First-principles data

| Compound | Case | Functional | Remark | Isotropic part of the manganese-55 hyperfine interaction [MHz] | Axial hyperfine constant b(⁵⁵Mn) (A∥ = A_iso + 2b) [MHz] |
|---|---|---|---|---|---|
| hexagonal GaN | manganese-phosphorus pair (MnGa–PN), charge +2, spin 1, about C3v symmetry, nucleus: Mn with 3 N at 1.80 Å and 1 P at 2.16 Å, part of the defect and with the most spin | PBEsol on HSE06 geometries | transition-metal guests' couplings missed their lab check; the orbital term is left out, and may be large | -68.8 | 38.4 |